DFT results

ordered Ir2Te1.25S1.75 (space group No. 1) | HSE06 | computed energy band gap 0.57 eV